DFT results

Task: estimate the LDA result for Cd(Cu) in BiCuBa (P-6m2, hexagonal) (site fraction 1/8).
Answer: substitutional energy 0.00 eV

Q: What does WC give for a thin (110)-oriented layer of In2MgSr3 (t ≈ 9 Å, outermost In atoms replaced with Sn)?
A: The mean density of states in a window of roughly ±0.2 eV centred on EF is 0.609 states/eV per atom.

Q: What does HISS give for TiCu3 (P63/mmc)?
A: The computed band-gap energy is 0.00 eV.

Task: estimate the TM result for Al substituting for Ni (site 3 of 4) in Fe2CoNi4 (R3m) (25% Al).
Answer: mean density of states in a window of roughly ±0.4 eV centred on EF 0.995 states/eV per atom, spin polarization near EF -54.16 %, M_tot per cell 8.236 μB and maximum atom-resolved spin moment 2.617 μB

Q: What does r²SCAN give for a neutral Zr vacancy in MgZr2Pt2 (P4/mbm) (30-atom cell)?
A: The mean density of states in a window of roughly ±0.4 eV centred on EF is 0.677 states/eV per atom.

Q: What does LDA give for F substituting for O (site 1 of 3) in MgO (Ibam) (1 in 24) (remark: doubtful: it includes the strain energy of another functional's geometry)?
A: The substitutional energy is 1.30 eV.

Task: estimate the r²SCAN result for a TiTa2O6(001) slab (P42/mnm, tetragonal) (t_film = 13.3 Å).
Answer: mean nearest-neighbour distance 1.951 Å, slab thickness d between the centres of the outermost atoms 12.08 Å and closest atom–atom distance 1.881 Å

Task: estimate the HSE12s result for a Ga5NiPdSr(010) slab (Imm2, orthorhombic) (t_film = 17.8 Å).
Answer: mean density of states in a window of roughly ±0.2 eV centred on EF 0.334 states/eV per atom

Task: estimate the HSE06 result for V(Pd)^0 (site 2 of 2) in Pd2Ca5Ge (Fmmm, orthorhombic) (32-atom supercell, referenced to the pure elements) (remark: doubtful: it includes the strain energy of another functional's geometry).
Answer: formation energy 1.96 eV

Task: estimate the HSE06 result for a Zn2Hf3(101) slab (P4/mmm, tetragonal) (t_film = 6.3 Å).
Answer: mean density of states in a window of roughly ±0.2 eV centred on EF 0.719 states/eV per atom

Q: What does GGA-PBEsol give for Y(Sr) in tetragonal TiSrO3 (site fraction 1/8) (remark: doubtful)?
A: The M_tot per cell is 0.309 μB and the maximum atom-resolved spin moment is 0.030 μB.

Task: estimate the GGA-PBEsol result for Co9Y2Lu (R-3m, rhombohedral).
Answer: formation energy from the elements -0.17 eV atom⁻¹

Q: What does r²SCAN give for V(Cr)^0 (site 2 of 2) in Cr2Ba3S6 (R-3c, rhombohedral) (simulation box of 44 atoms) (remark: not the ground state)?
A: The average outward displacement of the defect's nearest neighbors is 0.161 Å and the largest atomic shift in the host crystal is 0.179 Å.

Task: estimate the HSE06 result for a CuLaCaTe3(010) slab (P21/m, monoclinic) (t_film = 4.3 Å).
Answer: electron affinity 3.07 eV

Task: estimate the SOGGA result for TiV5 (P2/m).
Answer: mean density of states in a window of roughly ±0.4 eV centred on EF 1.634 states/eV per atom

Q: What does optB88-vdW give for Au substituting for Rh (site 2 of 3) in Sr2Rh4InAs3 (C222) (1 in 12)?
A: The mean density of states in a window of roughly ±0.4 eV centred on EF is 0.634 states/eV per atom.

Q: What does r2SCAN+SOC give for Mo2WZrS8 (P-6m2, hexagonal)?
A: The mean density of states in a window of roughly ±0.4 eV centred on EF is 0.134 states/eV per atom.

Task: estimate the optPBE-vdW result for Sc(Y)^0 in Rh3Sc2Y (P4/mmm, tetragonal) (simulation box of 24 atoms).
Answer: mean density of states in a window of roughly ±0.4 eV centred on EF 0.476 states/eV per atom

Q: What does HSE06 give for CoZrC (P-62m, hexagonal)?
A: The computed band-gap energy is 0.00 eV.

Q: What does r²SCAN give for an ordered In0.6Al0.4Sb(100) slab (I-4m2, tetragonal) (t_film = 4.5 Å)?
A: The E_vac − E_VBM is 5.03 eV.

Q: What does HSE06 give for V(Zr)^0 in Zn3Zr2Hf (P4/mmm, tetragonal) (24-atom supercell, referenced to the pure elements) (remark: doubtful: it includes the strain energy of another functional's geometry)?
A: The formation energy is 2.26 eV.

Task: estimate the SevenNet-l3i5 (machine-learned potential) result for BiYO2Se (Cmcm, orthorhombic).
Answer: Hill-averaged shear modulus GH 20.51 GPa, Young's modulus (Voigt–Reuss–Hill average) 56.54 GPa, ω_max(Γ) of the simulation cell 515.1 cm-1, excess enthalpy over a mechanical mixture of I4/mmm Bi2O2Se and I4/mmm Y2O2Se 11.99 meV per atom, polycrystalline Poisson's ratio ν (Hill average) 0.379 and speed of sound (longitudinal, polycrystalline) 3.809 km s⁻¹

Task: estimate the GGA-PBEsol result for Au(Pd) (4-fold site) in ZnPd3Y2Si4 (P-4m2, tetragonal) (site fraction 1/12).
Answer: substitutional energy 0.71 eV

Task: estimate the GGA-PBEsol result for Nb substituting for Ta (site 2 of 2) in HfTi2TaN4 (P3m1) (25% Nb).
Answer: mean density of states in a window of roughly ±0.4 eV centred on EF 0.363 states/eV per atom